DFT results

r2SCANh predicts that Pb2SnTeO4Br2 (Amm2) (-1.2% isotropic strain within the (100) plane) has a theoretical minimum direct band gap of 2.527 eV.

r2SCAN meta-GGA gives W3MoCu2Al10 (P4/mmm) (+1% biaxial strain in the (001) plane) an out-of-plane strain ε⊥ for the (001) orientation of -0.445 %.

rMS-RPBEl predicts that TiHfGe (P4/nmm) has an atomic volume of 18 Å3/atom.

PET-OMat-S (machine-learned potential) gives NiAl8MoTa2 (P3m1) an arithmetic mean of the Voigt and Reuss shear moduli of 73.21 GPa, a modulus of elasticity (Hill average) of 185.8 GPa, an elastic stiffness constant C11 of 241.9 GPa, an elastic stiffness constant C12 of 69.84 GPa, an elastic stiffness constant C13 of 80.19 GPa and an elastic stiffness constant C33 of 264.0 GPa.